Simulation summary

According to HSE06@PBE, ordered Sn₀.₅Ge₀.₅Si₂N₄ [Pm] (+0.5% biaxial strain in the (001) plane) has a calculated VBM–CBM gap of 4.0 eV.
Measurements on unstrained ThC (Fm-3m) find a band gap of 0 eV (a metal, no gap). At the rVV10 level, ThC [Fm-3m] (on the lattice of ThN) shows a calculated VBM–CBM gap of 0.0 eV.
When In0.5Ga1.5O3 (alloy) is measured, the band gap is 4.55 eV (PLD film). According to GGA-PBEsol, ordered In₀.₅Ga₁.₅O₃ [Cm] has a calculated VBM–CBM gap of 1.2 eV.
In experiments on Sn3N4 (Fd-3m), the band gap is 1.55 eV (γ, spinel). At the PBE0@PBE level, spinel Sn3N4 [Fd-3m] shows a calculated VBM–CBM gap of 1.9 eV.